Simulation summary

Formula	Space group	Functional	Result
Hf9Mo4Ni	P63/mmc	r2SCAN	per-atom electron population of the occupied Hf(5d) states 3.0; mean energy of the filled hafnium 5d states measured from the Fermi level -1.70 eV; per-atom electron population of the occupied Mo(4d) states 5.3; mean energy of the filled molybdenum 4d states measured from the Fermi level -2.03 eV; per-atom electron population of the occupied Ni(3d) states 8.8; mean energy of the filled nickel 3d states measured from the Fermi level -2.63 eV
Sn12Pd4La	Im-3	r2SCAN	per-atom electron population of the occupied La(5d) states 2.1; mean energy of the filled lanthanum 5d states measured from the Fermi level -2.24 eV; per-atom electron population of the occupied La(4f) states 0.2; mean energy of the filled lanthanum 4f states measured from the Fermi level -1.10 eV; per-atom electron population of the occupied Pd(4d) states 9.3; mean energy of the filled palladium 4d states measured from the Fermi level -3.68 eV
Zn2Zr3Sc2	R3m	r2SCAN	per-atom electron population of the occupied Sc(3d) states 1.9; mean energy of the filled scandium 3d states measured from the Fermi level -1.44 eV; per-atom electron population of the occupied Zr(4d) states 3.3; mean energy of the filled zirconium 4d states measured from the Fermi level -1.60 eV; per-atom electron population of the occupied Zn(3d) states 9.9; mean energy of the filled zinc 3d states measured from the Fermi level -7.26 eV
C20H14F4I2N4O2	P-1	r2SCAN+rVV10	per-atom electron population of the occupied C(2p) states 2.6; VBM-referenced center of mass of the occupied C 2p partial DOS -5.29 eV; per-atom electron population of the occupied H(1s) states 0.7; VBM-referenced center of mass of the occupied H 1s partial DOS -5.98 eV; per-atom electron population of the occupied O(2p) states 4.7; VBM-referenced center of mass of the occupied O 2p partial DOS -3.14 eV
FeLiGe2O6	C2/c	r2SCAN+U	per-atom electron population of the occupied O(2p) states 5.1; VBM-referenced center of mass of the occupied O 2p partial DOS -2.65 eV
Cr2AcKO8	P-3m1	r2SCAN	per-atom electron population of the occupied K(3p) states 6.0; VBM-referenced center of mass of the occupied K 3p partial DOS -10.85 eV; per-atom electron population of the occupied Cr(3d) states 3.9; VBM-referenced center of mass of the occupied Cr 3d partial DOS -3.31 eV; per-atom electron population of the occupied Ac(6d) states 0.9; VBM-referenced center of mass of the occupied Ac 6d partial DOS -2.48 eV
BaGdAuSe3	Cmcm	r2SCAN+rVV10	per-atom electron population of the occupied Ba(5p) states 6.0; VBM-referenced center of mass of the occupied Ba 5p partial DOS -13.05 eV; per-atom electron population of the occupied Gd(5d) states 1.9; per-atom electron population of the occupied Gd(4f) states 7.1; VBM-referenced center of mass of the occupied Gd 4f partial DOS -5.06 eV; per-atom electron population of the occupied Au(5d) states 9.6
Tm(SeO3)Cl	Pnma	r2SCAN	per-atom electron population of the occupied Tm(5d) states 1.2; VBM-referenced center of mass of the occupied Tm 5d partial DOS -2.73 eV; per-atom electron population of the occupied Se(4p) states 2.1; VBM-referenced center of mass of the occupied Se 4p partial DOS -4.59 eV; per-atom electron population of the occupied Cl(3p) states 5.5; VBM-referenced center of mass of the occupied Cl 3p partial DOS -1.16 eV
Ga2Co2La	I4/mmm	r2SCAN	per-atom electron population of the occupied Ga(4s) states 1.2; mean energy of the filled gallium 4s states measured from the Fermi level -6.71 eV; per-atom electron population of the occupied Ga(4p) states 2.4; mean energy of the filled gallium 4p states measured from the Fermi level -2.55 eV
Ir2La4Ge	I-42d	r2SCAN	per-atom electron population of the occupied La(5d) states 2.1; mean energy of the filled lanthanum 5d states measured from the Fermi level -2.35 eV; per-atom electron population of the occupied La(4f) states 0.2; mean energy of the filled lanthanum 4f states measured from the Fermi level -1.86 eV; per-atom electron population of the occupied Ir(5d) states 8.1; mean energy of the filled iridium 5d states measured from the Fermi level -2.48 eV
Y6As5P	C2/m	r2SCAN	per-atom electron population of the occupied Y(4d) states 1.9; per-atom electron population of the occupied As(4s) states 1.5; mean energy of the filled arsenic 4s states measured from the Fermi level -10.33 eV; per-atom electron population of the occupied As(4p) states 4.0; mean energy of the filled arsenic 4p states measured from the Fermi level -2.24 eV; per-atom electron population of the occupied P(3p) states 4.0
Pt2SrP3	P2_1/c	r2SCAN	per-atom electron population of the occupied Pt(5d) states 8.9; VBM-referenced center of mass of the occupied Pt 5d partial DOS -3.65 eV; per-atom electron population of the occupied P(3p) states 3.7; VBM-referenced center of mass of the occupied P 3p partial DOS -3.88 eV
MnZrAs2O8	I-4m2	r2SCAN+U	per-atom electron population of the occupied Mn(3d) states 5.1; VBM-referenced center of mass of the occupied Mn 3d partial DOS -1.67 eV; per-atom electron population of the occupied Zr(4d) states 1.7; VBM-referenced center of mass of the occupied Zr 4d partial DOS -4.62 eV; per-atom electron population of the occupied As(4s) states 0.5; VBM-referenced center of mass of the occupied As 4s partial DOS -9.54 eV
InSr2O3F	P4/nmm	r2SCAN	per-atom electron population of the occupied In(5s) states 0.5; VBM-referenced center of mass of the occupied In 5s partial DOS -5.32 eV; per-atom electron population of the occupied In(5p) states 0.7; VBM-referenced center of mass of the occupied In 5p partial DOS -3.24 eV; per-atom electron population of the occupied O(2p) states 5.2; VBM-referenced center of mass of the occupied O 2p partial DOS -1.85 eV
Zr2Sc3	R-3m	r2SCAN	per-atom electron population of the occupied Sc(3d) states 1.8; mean energy of the filled scandium 3d states measured from the Fermi level -0.99 eV; per-atom electron population of the occupied Zr(4d) states 3.2; mean energy of the filled zirconium 4d states measured from the Fermi level -1.21 eV
FeY2Si4	Amm2	r2SCAN	per-atom electron population of the occupied Y(4d) states 2.3; mean energy of the filled yttrium 4d states measured from the Fermi level -2.66 eV; per-atom electron population of the occupied Fe(3d) states 7.0; mean energy of the filled iron 3d states measured from the Fermi level -2.29 eV; per-atom electron population of the occupied Si(3p) states 2.8; mean energy of the filled silicon 3p states measured from the Fermi level -3.19 eV
PdCu2K3Br9	P-3m1	r2SCAN+U+rVV10	per-atom electron population of the occupied K(3p) states 6.0; mean energy of the filled potassium 3p states measured from the Fermi level -12.93 eV; per-atom electron population of the occupied Cu(3d) states 9.7; mean energy of the filled copper 3d states measured from the Fermi level -2.76 eV; per-atom electron population of the occupied Pd(4d) states 8.7; mean energy of the filled palladium 4d states measured from the Fermi level -3.12 eV
BiSn2SrBa	Imm2	r2SCAN+rVV10	per-atom electron population of the occupied Ba(5p) states 6.0; mean energy of the filled barium 5p states measured from the Fermi level -13.92 eV; per-atom electron population of the occupied Sn(5s) states 1.6; mean energy of the filled tin 5s states measured from the Fermi level -7.35 eV; per-atom electron population of the occupied Sn(5p) states 3.2; mean energy of the filled tin 5p states measured from the Fermi level -2.31 eV
Pt9ZrSc2	P4/mmm	r2SCAN	per-atom electron population of the occupied Sc(3d) states 1.8; mean energy of the filled scandium 3d states measured from the Fermi level -3.13 eV; per-atom electron population of the occupied Zr(4d) states 2.9; mean energy of the filled zirconium 4d states measured from the Fermi level -3.71 eV; per-atom electron population of the occupied Pt(5d) states 9.0; mean energy of the filled platinum 5d states measured from the Fermi level -3.44 eV
Pt3Y5	P6_3/mcm	r2SCAN	per-atom electron population of the occupied Y(4d) states 2.0; mean energy of the filled yttrium 4d states measured from the Fermi level -2.27 eV; per-atom electron population of the occupied Pt(5d) states 9.0; mean energy of the filled platinum 5d states measured from the Fermi level -3.68 eV
ordered CdTe0.8S0.2	R3m	r2SCAN+rVV10	per-atom electron population of the occupied S(3p) states 5.2; VBM-referenced center of mass of the occupied S 3p partial DOS -2.71 eV
Ga2Nb5Sb	I4/mcm	r2SCAN	per-atom electron population of the occupied Sb(5s) states 1.3; mean energy of the filled antimony 5s states measured from the Fermi level -10.89 eV; per-atom electron population of the occupied Sb(5p) states 3.3; mean energy of the filled antimony 5p states measured from the Fermi level -4.34 eV
C21H17ClFN3O2	P1	r2SCAN+rVV10	per-atom electron population of the occupied N(2p) states 3.2; VBM-referenced center of mass of the occupied N 2p partial DOS -4.65 eV; per-atom electron population of the occupied Cl(3p) states 5.1; VBM-referenced center of mass of the occupied Cl 3p partial DOS -3.04 eV; per-atom electron population of the occupied F(2p) states 5.2; VBM-referenced center of mass of the occupied F 2p partial DOS -5.89 eV
Sc2ZrNi4Ge2Si2	Immm	r2SCAN	per-atom electron population of the occupied Sc(3d) states 2.0; mean energy of the filled scandium 3d states measured from the Fermi level -2.32 eV; per-atom electron population of the occupied Zr(4d) states 3.2; mean energy of the filled zirconium 4d states measured from the Fermi level -2.37 eV; per-atom electron population of the occupied Ni(3d) states 8.9; mean energy of the filled nickel 3d states measured from the Fermi level -2.14 eV